Calculated properties

According to HSE06+D3(BJ), HfSnS4 in P-3m1 (under biaxial strain of +1.5% in the (0001) plane) has a calculated energy gap of 1.9 eV.